At the transition-state theory on RPBE//r2SCAN+rVV10 level, the etch step (*Si)2SiF2 → the surface without it + SiF2(g) (SiF2 leaving; once the site has reacted with 1 F2) on Si(100)-(2×1) slab fully F-capped at the dimers, one F per dimer atom (periodic surface cell, 1.18 nm² in area) (remark: r2SCAN+rVV10 missed its lab check on barriers; the products lie above the transition state; the saddle may be that of another motion) shows a base-10 logarithm of the rate constant over the barrier, in s⁻¹, at 25 °C of -21.1, a base-10 logarithm of the rate constant over the barrier, in s⁻¹, at 250 °C of -5.4 and a base-10 logarithm of the rate constant over the barrier, in s⁻¹, at 600 °C of 2.9.

According to transition-state theory on r2SCAN+rVV10, the reaction N-H* + Hf(NMe2)4 → N-Hf(NMe2)3* + HNMe2 (Hf(NMe2)4 = tetrakis(dimethylamido)hafnium) at a full inhibitor layer of pivalic acid (bound by tBuCOOH + NH2* → C5H9O2* + NH3; 3.4 per nm²), less one molecule per cell, on a-Si3N4 slab terminated by NH2 (4.3 nm⁻²) and NH (4.3 nm⁻²) (1.16 nm² periodic slab, gas held at 10 Pa) (remark: not checked against measurements; its edge-sharing tetrahedra may be unusually reactive; one patch of a glass that a learned potential made; the slab has a lower form; with estimated vibrations) has a log10 of the net rate per site in s⁻¹ at 150 °C, ignoring competing reactions of -27.6, a log10 of the net rate per site in s⁻¹ at 250 °C, ignoring competing reactions of -23.6 and a log10 of the net rate per site in s⁻¹ at 350 °C, ignoring competing reactions of -20.9.

At the PBEsol ΔSCF on r2SCAN+rVV10 geometries level, a Ga atom (bonded to 3 C, and to O of the surface) of intact adsorbed GaMe3 on Ru(0001)-p(2×2)-O (θ = 1/4, hcp sites) (θ = 0.99 nm⁻²) (remark: its lab check passed, but had no case like this; its calibration, in a metal, may not carry over; at best metastable, as a reacted form is lower) shows a binding energy of the Ga 2p3/2 photoemission line (zero at the Fermi level, calibrated using one measured line) of 1115.83 eV.

According to rev-vdW-DF2//r2SCAN+rVV10, the removal of one surface atom as ZnBr2(g) on initially clean amorphous InGaZnO4 after adsorption of 12.0 HBr/nm² (periodic surface cell, 1.16 nm² in area) (remark: not checked against measurements; a rebuilt layer, which a real surface needn't reach; an upper bound; one patch of a glass that a learned potential made) has a lowest removal energy found among the sites, with any ligands supplied by the surface of 1.33 eV.

According to ωB97X-D3(BJ), the gas-phase abstraction Ru(Me-amd)2(CO)2 + H → Ru(CH3NC(CH2)NCH3)(Me-amd)(CO)2 + H2 (Me-amd: N,N'-dimethylacetamidinate) has a Hirshfeld charge of Ru in the first product of 0.42 e, a new H-H bond length (product 2) of 0.76 Å and a H–H Mayer bond order (newly formed bond, second product) of 1.00.

According to ωB97M-V//ωB97X-D3(BJ), the vapor-phase ligand metathesis of HfI4 with AlH3 giving HfHI3 and AlH2I (remark: not checked against measurements) has a H(products) − H(reactants) at 298 K of 33.8 kJ/mol, a Gibbs free energy change for the reaction at 100 °C and 1 bar of 19.3 kJ/mol, a Gibbs free energy change for the reaction at 200 °C and 1 bar of 14.5 kJ/mol, a Gibbs free energy change for the reaction at 300 °C and 1 bar of 9.7 kJ/mol and a Gibbs free energy change for the reaction at 400 °C and 1 bar of 4.7 kJ/mol.

At the ωB97M-V//r2SCAN+rVV10 level, the reaction O-H* + Ru(EtCp)2 → O-Ru(EtCp)* + EtCpH (Ru(EtCp)2 = bis(ethylcyclopentadienyl)ruthenium) at a full inhibitor layer of bis(dimethylamino)dimethylsilane (bound by SiMe2(NMe2)2 + H* → SiC4H12N* + C2H7N; 2.1 per nm²) on amorphous SiO2 film surface with an areal OH density of 4.1/nm² (1.45 nm² of surface per supercell) (remark: not checked against measurements; one patch of a glass that a learned potential made; the slab has a lower form) shows a saddle-point energy relative to the isolated reactants of 2.30 eV, an activation barrier relative to the adsorbed state of 3.21 eV, an energy change of reaction from isolated reactants to adsorbed products of 1.61 eV and an overall reaction energy, separated reactants to separated products of 2.25 eV.

At the B2GP-PLYP-D3(BJ)//ωB97X-D3(BJ) level, gas-phase SiCl(OH)3 fragmenting into Si(OH)3 and atomic chlorine (remark: not checked against measurements) shows a bond strength (BDE, 0 K) of 5.00 eV.

At the HISS level, C_{i} in Ge (germanium) (total spin moment of 0 μB in the 0 charge state and 1 μB in the -1 charge state) (remark: the spin is unsure; a lower electronic state was found; such values missed their lab check) shows a vertical emission energy for radiative capture of an electron by the defect in charge state 0 of 0.09 eV and a vertical photoionisation energy for hole release from charge state 0 of 0.97 eV.

According to DFT-HSE06, Ir_{In} in InP (indium phosphide) (remark: a charge may not be stable) has a highest stable defect charge state of 2 e.

According to PW6B95-D3(BJ)//ωB97X-D3(BJ), the gas-phase reaction Al(CH3)3 + Si(OH)(CH3)(OSiH3)2 → Al(OSi(CH3)(OSiH3)2)(CH3)2 + CH4 (second reactant: a molecular model of a silanol beside a methyl; surface modeled: a low-k organosilicate) (remark: not checked against measurements) has a ΔH‡(298 K) relative to separated reactants on the singlet surface of -37.8 kJ/mol.

According to RPBE ΔSCF on r2SCAN+rVV10 geometries, a C atom (bonded to 3 H and Ga, and to Mo of the surface; one of 3 alike) of intact adsorbed GaMe3 on clean Mo(110) (θ = 0.89 nm⁻²) (remark: not checked against measurements; at best metastable, as a reacted form is lower) has a ΔBE(C 1s) vs. C bonded to 3 H and Ga in GaMe3(g) (adsorbate-free surface work function added) of -1.50 eV.